DFT results

Lu$_2$TeSeH$_2$ (P$\bar{6}$m2, #187) by MS2 (remark: doubtful: it includes the strain energy of another functional's geometry) => formation enthalpy -1.29 eV/atom
stannite CdCu$_2$SiTe$_4$ (I$\bar{4}$2m, #121) by DFT-PBEsol (remark: without LO-TO splitting) => highest optical phonon frequency at Γ 350 cm⁻¹
ZnAsInS4 (Imma) by PET-MAD-S 1.6+D3(BJ) (machine-learned potential) (remark: without LO-TO splitting) => highest optical phonon frequency at Γ 357 cm⁻¹
Sc4GaN5 (C2/m) by PET-OMat-S (machine-learned potential) => compression modulus 192 GPa
CuGa3Sb2Te2 (P-4m2) by PET-MAD-S 1.6 (machine-learned potential) => polycrystalline shear modulus in the Voigt-Reuss-Hill approximation 26.52 GPa, Hill Young's modulus E$_H$ 67.50 GPa, c$_{11}$ 89.80 GPa, c$_{12}$ 19.78 GPa, c$_{13}$ 38.47 GPa, c$_{33}$ 71.64 GPa
MgBa$_2$Se$_2$I$_2$ (I4/mmm, #139), on the lattice of Ba2MgS2I2 by TASK => calculated bandgap energy 3.06 eV
SnIn (Fddd, #70) by DFT-PBEsol => ρ 7.428 g/cm3, avg. NN distance r$_{NN}$ 3.279 Å, mean bond length at the Sn site for 12-fold coordination 3.337 Å
CrTa$_3$ (P4/mmm, #123), -2% biaxial strain in the (100) plane by PET-OMat-S (machine-learned potential) => elastic strain energy 10.29 meV atom⁻¹, mean in-plane stress (negative in compression) -5.000 GPa